Calculated properties

Crystal; Symmetry; System; Theory; Remark; Result; experiment
tetragonal Ta2LiRbO6; P4/mmm; -; RPBE; doubtful: it includes the strain energy of another functional's geometry; enthalpy of formation -2.3 eV per atom; -
tetragonal In2Sc3N5; I4/mmm; -0.75% biaxial strain in the (110) plane; GGA-PBEsol; doubtful: the gap is so narrow that the bands may be inverted; effective mass of electrons 0.23 m_0; -
cubic MgCe; Pm-3m; +2.4% uniaxial strain along [001]; MS2; without LO-TO splitting; highest optical phonon frequency at Γ 228 cm^-1; -
PaN; Fm-3m; -; GGA-PBEsol; -; average volume per atom 15 Å³ per atom; -
orthorhombic W2Se3Te; Pmm2; -; PBE+D3(BJ); doubtful; effective mass of electrons 0.62 m_0; -
half-Heusler PtTiGe; -; -0.5% biaxial strain in the (111) plane; GGA-PBEsol; -; softest optical mode frequency at q = 0 (negative if unstable) 199.2 cm^-1; -
CuH4CoO4; P-1; -; rVV10; -; softest optical mode frequency at q = 0 (negative if unstable) -92.94 cm^-1; -
trigonal Nb4CN3; P-3m1; -; PET-MAD-S 1.6 (machine-learned potential); -; compression modulus 267 GPa; -
orthorhombic BiSbSe2I2; Pmn21; -2.25% biaxial strain in the (010) plane; PBE+D3(BJ); -; "a 4.058 angstrom; lattice parameter b 8.773 angstrom; unit cell dimension c 10.25 angstrom; ρ 6.756 g/cc; ⟨d_NN⟩ 2.868 angstrom; shortest center-to-vertex distance in the Sb coordination polyhedron 2.644 angstrom"; -
hexagonal Co3Ti3GeSi2; P-6; -; PET-OMat-S (machine-learned potential); -; enthalpy of formation -0.7 eV per atom; -
MnSe2; Pa-3; -; HSE; -; calculated bandgap energy 0.0 eV; -
CdHgS2; P-4m2; +2% uniaxial strain along [110], other dimensions held; TPSS; -; calculated bandgap energy 0.4 eV; -
Ni2P; P-62m; -3.6% uniaxial strain along [0001]; GGA-PBE; -; "a 5.959 angstrom; unit cell dimension c 3.243 angstrom; ρ 7.412 g/cc; ⟨d_NN⟩ 2.273 angstrom; shortest center-to-vertex distance in the Ni coordination polyhedron 2.224 angstrom; largest Ni–ligand distance in the first coordination shell 2.637 angstrom"; "unstrained Ni2P (Fe2P type, P-62m): a = 5.85, c = 3.37 Å; unstrained Ni2P (P-62m): density 7.331 g/cm³ (x-ray)"
monoclinic Ga5InPAs5; Cm; +1.5% biaxial strain in the (010) plane; GGA-PBE; -; average volume per atom 25 Å³ per atom; -
orthorhombic Ga2In3P4As; Imm2; -; GGA-PBE; doubtful: it includes the strain energy of another functional's geometry; enthalpy of formation -0.3 eV per atom; -
tetragonal copper aluminum ditelluride; I-42d; -; SevenNet-l3i5 (machine-learned potential); -; enthalpy of formation -0.4 eV per atom; -